{"formula": "reaction RuO(tmm)* → RuO* + tmm* on Ru(0001)", "case": "tmm: trimethylenemethane", "xc": "r²SCAN+rVV10//rev-vdW-DF2", "remark": "this method puts whole depositions too far uphill", "reaction energy for separately adsorbed reactants and products [eV]": 0.16}
{"formula": "CH2C(ads) → CH2(ads) + C(ads) on Mo(111)", "xc": "optB88-vdW//rev-vdW-DF2", "remark": "not checked against measurements", "reaction energy for separately adsorbed reactants and products [eV]": 0.28}